With r²SCAN, we obtain for an interstitial Mn impurity in carbon-doped silicon oxide (SiCOH) with 2 CH3 per 3 Si (in charge state 0, mean value across supercells) (remark: the glass is a bond-switching model) a Bader charge on the manganese (Mn) atom at the migration transition state of 0.56 e, a M_tot (migration transition state) of 5 μB, a dNN(Mn) at the migration transition state of 1.63 angstrom and a transition-state strain energy of the glass matrix for migration of 2.02 eV.